Task: estimate the transition-state theory on r2SCAN+rVV10 (no better than guessing on published processes) result for the initial uptake of RuO4 with no inhibitor on bare Ru(0001) versus β-Si3N4(0001) with 6.0 Cl and 6.0 NH per nm² (precursor at 10 Pa) (remark: this method missed its lab check on sticking probabilities; first steps on ideal surfaces, not a film's selectivity; the limits are for a further step that takes 1 s or no time; this approach missed its lab check on selectivity; uptake on Ru(0001) may be too high; uptake on chlorinated Si3N4 may be too low).
Answer: lower limit of log10 of the uptake rate on Ru(0001) over that on chlorinated Si3N4 (350 °C) 16.4 and upper limit of log10 of the uptake rate on Ru(0001) over that on chlorinated Si3N4 (350 °C) 17.6